Calculated properties

With r2SCAN, we obtain for the 24 Zn atoms in a-InGaZnO4 (cooling rate 3 K/ps) (sample 5, generated by quenching, no defect introduced) (remark: not checked against measurements; a learned potential made the glass) an average initial-state Zn 1s binding energy shift of the 15 atoms coordinated by 4 O, relative to the average over all Zn atoms of 0.07 eV and an average initial-state Zn 1s binding energy shift of the 9 atoms coordinated by 5 O, relative to the average over all Zn atoms of -0.11 eV.

Calculations on the 28 Zn atoms in amorphous oxide with a metal composition of In:Ga:Zn = 2:1:2 (sample 3, generated by quenching, no defect introduced) with r2SCAN (remark: not checked against measurements; a learned potential made the glass) yield an average initial-state Zn 1s binding energy shift of the 19 atoms coordinated by 4 O, relative to the average over all Zn atoms of 0.08 eV and an average initial-state Zn 1s binding energy shift of the 8 atoms coordinated by 5 O, relative to the average over all Zn atoms of -0.16 eV.

Calculations on the 14 Zn atoms in amorphous oxide with a metal composition of In:Ga:Zn = 3:1:1 (sample 1, generated by quenching, no defect introduced) with r2SCAN (remark: not checked against measurements; a learned potential made the glass) yield an average initial-state Zn 1s binding energy shift of the 10 atoms coordinated by 4 O, relative to the average over all Zn atoms of -0.02 eV and an average initial-state Zn 1s binding energy shift of the 3 atoms coordinated by 5 O, relative to the average over all Zn atoms of -0.06 eV.

Calculations on the 12 Zn atoms in amorphous oxide with a metal composition of In:Ga:Zn = 3:2:1 (sample 1, generated by quenching, no defect introduced) with r2SCAN (remark: not checked against measurements; a learned potential made the glass) yield an average initial-state Zn 1s binding energy shift of the 8 atoms coordinated by 4 O, relative to the average over all Zn atoms of 0.03 eV and an average initial-state Zn 1s binding energy shift of the 4 atoms coordinated by 5 O, relative to the average over all Zn atoms of -0.06 eV.

Calculations on the 12 Zn atoms in amorphous oxide with a metal composition of In:Ga:Zn = 4:1:1 (sample 1, generated by quenching, no defect introduced) with r2SCAN (remark: not checked against measurements; a learned potential made the glass) yield an average initial-state Zn 1s binding energy shift of the 9 atoms coordinated by 4 O, relative to the average over all Zn atoms of 0.01 eV.

Calculations on the 12 Zn atoms in amorphous oxide with a metal composition of In:Ga:Zn = 2:3:1 (sample 1, generated by quenching, no defect introduced) with r2SCAN (remark: not checked against measurements; a learned potential made the glass) yield an average initial-state Zn 1s binding energy shift of the 5 atoms coordinated by 4 O, relative to the average over all Zn atoms of 0.15 eV and an average initial-state Zn 1s binding energy shift of the 6 atoms coordinated by 5 O, relative to the average over all Zn atoms of 0.02 eV.